Calculated properties

| Crystal | Symmetry | Case | Functional | Remark | Result |
|---|---|---|---|---|---|
| aqueous conversion of [ScCl2(H2O)5]⁺ (pentagonal bipyramidal, singlet) to [ScCl2(H2O)4]⁺ (octahedral, singlet) | - | liquid water as the balancing species | ωB97M-V/SMD//B3LYP-D4 with 12 explicit outer waters and a learned potential's vibrations | not checked against measurements; unsure by about 10 kJ/mol | standard Gibbs energy change at 25 °C 2.0 kJ/mol |
| fluorinated (-111) surface of monoclinic HfO2 with 18.3 F atoms per nm² | - | surface Hf atom (bonded to 5 F and 2 O, and to N of the adsorbate; 1.0 Å below the adsorbate-free surface's top heavy atom) beside intact adsorbed Hf(NMe2)4, adsorption density 0.76 nm⁻² | HSE06 ΔSCF on r2SCAN+rVV10 geometries | its lab check passed, but had no case like this; the surface is metastable, as it has a lower form; its calibration, in a metal, may not carry over; a bond of the surface opens; less sure, as electrons probably drifted into a level that the hole pulls down; less sure for a transition metal in a compound | core-level Hf 4f7/2 binding energy (from the vacuum level of the adsorbate-free surface, calibrated to one measured line) 25.39 eV |
| InGaZnO4 | #10 | substitutional lithium on the zinc site next to antisite zinc on the gallium sublattice, ordered-cation model, ground-state structure for each q | HSE06 | not checked against measurements | relaxation volume (charge -1, Fermi level at the valence band top) 1.5 Å³; relaxation volume (charge -1, Fermi level at the conduction band bottom) -2.2 Å³ |
| clean Si(001)-(2×1) surface | - | band of the rock of SiH3 bonded to Ge (2 modes per cell) at the reacting site after the step SiH4(g) → SiH3* + H* (at neighbouring atoms of two dimers in one row (bare Ge and bare Ge)), cell area 2.4 nm² | r2SCAN+rVV10 | not checked against measurements; this method's intensities are noisy on Si and Ge, and weak ones by twofold or more; the product may have lower forms | infrared intensity (per cell, field normal to the surface) 0.6 km/mol |
| V_O with added N near the a-SiO2/a-InGaZnO4 interface (model 2) | - | 1.3 angstroms inside the InGaZnO4 (amorphous) from interface 2 | r²SCAN | one site in one model; a metastable level in HSE06; the glass itself may hold the carrier; includes a wider rearrangement of the stack; the same calculation in HSE06 missed its lab check | transition level above valence band of amorphous InGaZnO4 (+2/+1) 1.31 eV; transition level above valence band of amorphous InGaZnO4 (+1/0) 1.15 eV; transition level above valence band of amorphous InGaZnO4 (0/-1) 0.95 eV |
| quartz (SiO2) | #154 | substitutional carbon on the oxygen site next to substitutional carbon on the silicon site, charge +1, C1 symmetry, local vibrational mode: the 3rd highest of 3 | r²SCAN | its lab check passed, but had no case like this; may lie within the host's longitudinal optical band | harmonic wavenumber 1279 cm-1; harmonic wavenumber (¹³C in place of ¹²C at both of the defect's C) 1259 cm-1; harmonic wavenumber (¹⁸O in place of ¹⁶O at an O 1.35 Å from the defect's C) 1253 cm-1 |
| gas-phase dissociation RuCpMe(CO)2 → RuCp(CO)2 + CH3 | - | - | B2GP-PLYP-D3(BJ)//ωB97X-D3(BJ) | not checked against measurements | bond dissociation energy at 0 K 2.42 eV |
| (0001) face of ruthenium with 25% of its hcp hollows filled by oxygen in a 2×2 superstructure | - | surface Ru atom (bonded to H, O and 9 Ru, and to N of the adsorbate; 0.9 Å below the adsorbate-free surface's top heavy atom) beside the adsorbed product of the step NH3 → NH2* + H* (NH3 dissociates at a bond to H), adsorption density 0.99 nm⁻² | r2SCAN on r2SCAN+rVV10 geometries | the product may have lower forms | Bader charge of Ru (ground state) 0.43 e; Bader charge of Ru (with the core hole, counting its charge) 0.10 e |